| crystal | symmetry | theory | remark | result |
|---|---|---|---|---|
| monoclinic Sr2Pd3Bi2 | C2/m | r2SCAN+rVV10 | - | shear modulus of elasticity 19.9 GPa; Young's modulus 54.3 GPa; Poisson's ratio (μ) 0.36; density 8.85 g cm⁻³; bulk modulus −V(∂P/∂V) 66.5 GPa; A^U 0.78 |
| hexagonal BaSrSn6 | P-6m2 | r²SCAN | - | V_zz at the Ba nucleus 2.48 ×10²¹ V/m²; quadrupole asymmetry parameter for barium 0.00; magnitude of e²qQ/h at the Ba site 14.2 MHz; Ba NQR frequency ν_NQR (highest line) 7.08 MHz; V_zz at the Sr nucleus 1.34 ×10²¹ V/m²; quadrupole asymmetry parameter for strontium 0.00 |
| trigonal Zr4CAs2N | P-3m1 | r²SCAN | - | bulk modulus B 174 GPa |
| orthorhombic Cu3Zn2Al | Cmmm | r²SCAN | - | Fermi-level DOS projected onto Cu 3d orbitals (per eV per Cu atom) 0.056; Fermi-level DOS projected onto Zn 3d orbitals (per eV per Zn atom) 0.006; Fermi-level DOS projected onto Al 3p orbitals (per eV per Al atom) 0.28 |
| triclinic C14H13N3OS | P-1 | r2SCAN+rVV10 | - | H–N nearest-neighbor distance 1.02 Å; C–H nearest-neighbor distance 1.08 Å; C–O nearest-neighbor distance 1.23 Å; C–N nearest-neighbor distance 1.32 Å; nearest-neighbour C–C distance 1.38 Å; C–S nearest-neighbor distance 1.68 Å |
| tetragonal Ba2IrPt3Ge4 | P-4m2 | r²SCAN | - | formation energy from the elements -0.74 eV/atom |
| monoclinic Ti8VSi2 | C2/m | r²SCAN | - | largest sphere-integrated spin magnetisation 1.55 Bohr magnetons |
| cubic ZrRuIrIn | F-43m | r²SCAN | - | volume-specific absorption cross-section σ_abs/V of a small sphere in H₂O (400–700 nm) 8.8 μm²/μm³; volume-specific absorption cross-section σ_abs/V of a small sphere in H₂O (700–1350 nm) 2.7 μm²/μm³ |
| cubic Co3Ge | Fm-3m | r²SCAN | metallic, and in good metals electrons carry most of the heat | B/G 2.44; speed of sound (longitudinal) 5.79 km s⁻¹; transverse acoustic velocity 2.98 km s⁻¹; average elastic wave velocity v_m 3.34 km s⁻¹; θ_D 443 K; minimum phonon thermal conductivity 1.3 W m⁻¹ K⁻¹ |
| monoclinic Nb3TeS | P21/m | HSE06 | - | theoretical band gap E_g 0.00 eV |
| monoclinic CoPtTe4 | P2/m | r2SCAN+rVV10 | - | elastic modulus c11 54.8 GPa; elastic modulus c12 28.2 GPa; elastic modulus c13 29.5 GPa; elastic modulus c22 145 GPa; elastic modulus c23 56.9 GPa; elastic modulus c33 151 GPa |
| rhombohedral PdGe2Te4 | R-3m | r2SCAN+rVV10 | - | worst-axis ρ_0λ 41.7 ×10⁻¹⁶ Ω m² |